According to r2SCAN+rVV10, the reaction O-SiH2(NMe2)* + H2O → O-SiH2(OH)* + HNMe2 (co-reactant's ligand exchange; following O-H* + SiH2(NMe2)2 → O-SiH2(NMe2)* + HNMe2; the grafted Si is bonded to one O of the surface) on α-cristobalite SiO2(101) surface with 4.9 single silanol groups/nm² (simulation cell of area 1.63 nm²) has a lower bound on the transition state's imaginary frequency of 229 cm-1.

At the r2SCAN+rVV10 level, the etch step (*Ge)2(*GeH)Ge(OH) + HF(g) → (*Ge)2GeF(OH) + *GeH2 (HF breaking the Ge-Ge dimer bond) on dimerized Ge(100)-(2×1) with one OH at the same end of every dimer in the row and one H at the opposite end (Ge site (starting bonds O 1.80, Ge 2.44, Ge 2.45, Ge 2.51 Å) whose 2.51 Å bond is broken, cell area 1.28 nm²) (remark: so low a frequency is only rough) shows a lower bound on the transition state's imaginary frequency of 141 cm-1.

According to r2SCAN+rVV10, the etch step F2(g) → F (on the site's neighbour Si) + F (on the site's own Si), with the surface's Si-Si parted (the first reaction of F2 near the Si-Si back bond of (*Si)(*SiF)2SiF) on Si(110) surface with each topmost Si atom bonded to one F atom (in-plane cell area of 1.25 nm²) (remark: so low a frequency is only rough) has a lower bound on the transition state's imaginary frequency of 129 cm-1.